First-principles data

compound & space group & case & method & remark & result \\
\hline
cubic Mo-Rh compound MoRh$_3$ & Pm$\bar{3}$m, No. 221 & at the lattice parameters of NbRh$_3$ & DFT-PBEsol & - & avg. NN distance r$_{NN}$ 2.719 Å; average distance from the Mo site to its 12 nearest neighbors 2.719 Å \\
orthorhombic SnSi$_3$CGe$_3$ & Pmm2, No. 25 & (001) in-plane biaxial strain of -3.6%, no out-of-plane cell relaxation & DFT-r2SCAN & - & avg. NN distance r$_{NN}$ 2.166 Å; smallest first-neighbour distance of tin 2.487 Å; longest Sn–X distance (X = first-shell neighbor) 2.541 Å \\
orthorhombic TiTaO$_4$ (titanium tantalum oxide) & Pmn2$_1$, No. 31 & at the lattice parameters of TiVO$_4$ & DFT-PBE & - & avg. NN distance r$_{NN}$ 1.941 Å; average distance from the Ta site to its 6 nearest neighbors 1.997 Å \\
Bi$_4$O$_3$Te$_3$ & - & two-dimensional crystal & DFT-PBE & - & avg. NN distance r$_{NN}$ 2.574 Å; thickness d from the bottommost to the topmost atom 7.087 Å; length of lattice vector a 3.982 Å; b lattice parameter 7.113 Å; mean radius of the first coordination shell around the oxygen site 2.557 Å \\
CdNi$_2$Cl$_6$ (cadmium nickel chloride) & - & two-dimensional crystal, at the lattice parameters of MnNi$_2$Cl$_6$ & DFT-PBEsol & - & avg. NN distance r$_{NN}$ 2.376 Å; thickness d from the bottommost to the topmost atom 2.931 Å; average distance from the Cd site to its 6 nearest neighbors 2.579 Å \\
rhombohedral ScInN$_2$ (scandium indium nitride) & R$\bar{3}$m, No. 166 & (0001) in-plane biaxial strain of +2%, no out-of-plane cell relaxation & DFT-PBE & - & avg. NN distance r$_{NN}$ 2.319 Å; smallest first-neighbour distance of indium 2.380 Å; longest In–X distance (X = first-shell neighbor) 2.380 Å \\
monoclinic SnSi$_4$CGe$_4$ & Cm, No. 8 & (001) in-plane biaxial strain of +1.6%, no out-of-plane cell relaxation & DFT-r2SCAN & - & avg. NN distance r$_{NN}$ 2.259 Å; smallest first-neighbour distance of tin 2.264 Å; longest Sn–X distance (X = first-shell neighbor) 2.264 Å \\
Pt4SiGe3 & Pm & -3.6% biaxial strain in the (001) plane, other dimensions held & DFT-PBE & - & avg. NN distance r$_{NN}$ 2.400 Å; smallest first-neighbour distance of silicon 2.342 Å; longest Si–X distance (X = first-shell neighbor) 2.539 Å \\
Ge2Au2Te5 & P-3m1 & on the lattice of Ge2Sc2Te5 & rVV10 & - & avg. NN distance r$_{NN}$ 3.022 Å; average distance from the Au site to its 6 nearest neighbors 3.001 Å \\
InI (indium iodide) & - & two-dimensional crystal, +1% in-plane uniaxial strain perpendicular to the shortest lattice vector & DFT-PBE & - & avg. NN distance r$_{NN}$ 3.237 Å; thickness d from the bottommost to the topmost atom 3.435 Å; smallest first-neighbour distance of indium 3.237 Å; longest In–X distance (X = first-shell neighbor) 3.505 Å; resulting in-plane strain in the transverse direction -0.666 % \\
hexagonal Nb$_3$Al$_3$C$_5$ (niobium aluminum carbide) & P6$_3$/mmc, No. 194 & at the lattice parameters of Hf$_3$Al$_3$C$_5$ & DFT-r2SCAN & - & avg. NN distance r$_{NN}$ 2.121 Å; average distance from the Nb site to its 6 nearest neighbors 2.343 Å \\
Bi5SbTe9 & - & sheet, +1% biaxial strain in its plane & DFT-PBEsol & - & avg. NN distance r$_{NN}$ 3.064 Å; thickness d from the bottommost to the topmost atom 7.446 Å; smallest first-neighbour distance of antimony 2.961 Å; longest Sb–X distance (X = first-shell neighbor) 3.193 Å \\
tetragonal Na$_2$CaOF$_2$ & P4/mmm, No. 123 & (001) in-plane biaxial strain of +1%, no out-of-plane cell relaxation & DFT-PBEsol & - & avg. NN distance r$_{NN}$ 2.277 Å; smallest first-neighbour distance of oxygen 2.277 Å; longest O–X distance (X = first-shell neighbor) 2.347 Å \\
BaPbZr2O6 & Pmm2 & +1.5% uniaxial strain along [001] & DFT (LDA) & doubtful & avg. NN distance r$_{NN}$ 2.148 Å; smallest first-neighbour distance of barium 2.815 Å \\
monoclinic GeSi$_4$ & Cm, No. 8 & at the lattice parameters of SnSi$_4$ & DFT-PBE & - & avg. NN distance r$_{NN}$ 2.449 Å; average distance from the Ge site to its 4 nearest neighbors 2.495 Å \\
BiSbSe2Te & - & sheet, -1% biaxial strain in its plane & DFT-r2SCAN & - & avg. NN distance r$_{NN}$ 2.897 Å; thickness d from the bottommost to the topmost atom 7.277 Å; smallest first-neighbour distance of antimony 2.810 Å; longest Sb–X distance (X = first-shell neighbor) 3.155 Å \\